crystal & space group & method & remark & mixing energy relative to Mn2Al and Fe2Al in the I4/mmm structure [meV/atom] \\
\hline
MnFe5Al3 & Fmm2 & DFT (PBEsol) & doubtful: the cell and its end members may not have kept one structure & 1.600 \\